First-principles data

Calculations on CdGaBiSe (R3m) with r2SCAN+D4 yield a bulk elastic modulus of 47 GPa.